Compound  Space group  Method  WF [eV]
Fe2ZnAl3 (001) surface  I4_122  r2SCAN meta-GGA  3.79